Calculated properties

* bilayer of GaSe-type GaInS2 (S-Ga-In-S from the bottom) on PtSe2 in AbC BccB stacking, sites lettered from the bottom, anions in capitals, strained to a common lattice: LDA (remark: not checked against measurements) energy relative to AbC AbbA stacking 18.51 meV per unit cell, interlayer spacing d (between the facing atomic planes) 2.983 Å, electrostatic potential of the top vacuum region relative to the bottom one -330.8 mV, rigid-layer shear mode frequency 14.0 cm^-1, layer-breathing mode (LBM) frequency for rigid layers 28.4 cm^-1
* a bilayer of GaSe-type GaInS2 (S-Ga-In-S from the bottom) on SnSe2 midway between AbC AbbA and AbC BccB stacking, sites lettered from the bottom, anions in capitals, strained to a common lattice: r²SCAN+rVV10 (remark: not checked against measurements) energy relative to AbC AbbA stacking 16.53 meV per unit cell, interlayer spacing d (between the facing atomic planes) 3.275 Å, electrostatic potential of the top vacuum region relative to the bottom one -315.8 mV